{"compound": "HfZrC (hafnium zirconium carbide)", "space_group": "P3m1, No. 156", "system": "neutral zirconium vacancy, simulation box of 27 atoms", "method": "mBEEF", "density of states within about 0.4 eV of the Fermi level [states/eV per atom]": 0.700}
{"compound": "Ti-Pt-Al compound Ti₂PtAl₃", "space_group": "P6₃/mmc, No. 194", "method": "PBEsol", "density of states within about 0.4 eV of the Fermi level [states/eV per atom]": 0.966, "spin polarisation near the Fermi level [%]": -1.22, "largest spin moment on one atom [μB]": 0.088}
{"compound": "Mg-Hf-Pd compound MgHfPd₂", "space_group": "P6₃/mmc, No. 194", "method": "PBEsol", "density of states within about 0.4 eV of the Fermi level [states/eV per atom]": 0.589}
{"compound": "Ca6YSe8", "space_group": "I4/mmm", "system": "Cd substituting for Ca, 1 in 12", "method": "PBEsol", "density of states within about 0.4 eV of the Fermi level [states/eV per atom]": 0.401}
{"compound": "tetragonal spinel V₂ZnO₄", "system": "cadmium atom occupying a zinc lattice site, on 1 of 4 sublattice sites", "method": "r2SCAN", "remark": "not the ground state", "density of states within about 0.4 eV of the Fermi level [states/eV per atom]": 0.398, "spin polarisation near the Fermi level [%]": 99.94, "net spin moment of the cell [μB]": 16, "largest spin moment on one atom [μB]": 1.668}
{"compound": "Ir-Pt-Pd compound IrPt₄Pd₃", "space_group": "C2/m, No. 12", "system": "silver atom occupying a palladium lattice site (next to 4 Pd and 8 Pt), on 1 of 12 sublattice sites", "method": "r2SCAN", "density of states within about 0.4 eV of the Fermi level [states/eV per atom]": 1.340}
{"compound": "Nb₂CSe₂", "space_group": "P-3m1, No. 164", "system": "nitrogen atom occupying a carbon lattice site, 11.1% N doping", "method": "LDA", "remark": "doubtful: the cells may differ in a second way, such as a distortion that only some of them made, so their differences needn't come from the stated change", "density of states within about 0.4 eV of the Fermi level [states/eV per atom]": 0.251}
{"compound": "Ni3Ti-type Pd₃Ti", "method": "HISS", "remark": "doubtful: the average over energy may be far from the value at the Fermi level itself, and can even change the other way", "density of states within about 0.4 eV of the Fermi level [states/eV per atom]": 0.226}
{"compound": "Sc-Pd-Cu compound Sc₈PdCu₂", "space_group": "C2/m, No. 12", "system": "neutral copper-on-scandium antisite (site 1 of 4), simulation box of 33 atoms", "method": "r2SCAN", "density of states within about 0.4 eV of the Fermi level [states/eV per atom]": 0.828}
{"compound": "TaNb2Si4Ge2", "space_group": "P1", "method": "HSE06", "density of states within about 0.4 eV of the Fermi level [states/eV per atom]": 0.254, "energy of mixing from TaNb2Ge6 and TaNb2Si6 in the C222 structure [meV/atom]": 17.93}
{"compound": "A15 Nb₃Ge", "space_group": "Pm-3n, No. 223", "system": "iridium atom occupying a germanium lattice site, 25% Ir doping", "method": "LDA+SOC", "density of states within about 0.4 eV of the Fermi level [states/eV per atom]": 0.929}
{"compound": "Co-Cu compound Co₃Cu₄", "space_group": "R-3m, No. 166", "method": "rMS-RPBEl", "density of states within about 0.4 eV of the Fermi level [states/eV per atom]": 0.582, "spin polarisation near the Fermi level [%]": -47.67, "largest spin moment on one atom [μB]": 1.812}
{"compound": "Ti-Nb-W-Co compound Ti₂NbWCo₂", "space_group": "I4/mmm, No. 139", "method": "optB88-vdW", "density of states within about 0.4 eV of the Fermi level [states/eV per atom]": 1.019}
{"compound": "Mn₃Fe₈Si₅ (manganese iron silicide)", "space_group": "Pm-3m, No. 221", "method": "PBEsol", "density of states within about 0.4 eV of the Fermi level [states/eV per atom]": 0.673, "spin polarisation near the Fermi level [%]": 80.32, "largest spin moment on one atom [μB]": 2.469}
{"compound": "Sc10Ga3As3", "space_group": "P-62m", "system": "Si substituting for Ga, 1 in 6", "method": "PBEsol", "density of states within about 0.4 eV of the Fermi level [states/eV per atom]": 0.751}
{"compound": "InSbS2", "space_group": "R-3m", "method": "HSE06", "density of states within about 0.4 eV of the Fermi level [states/eV per atom]": 0.144}